Calculated properties

Formula	Symmetry	Theory	E_form [eV atom⁻¹]
monoclinic BaP2TeO8	C2/m	r2SCAN meta-GGA	-2.28
triclinic C11H15ClN4O	P-1	r2SCAN+rVV10	-0.19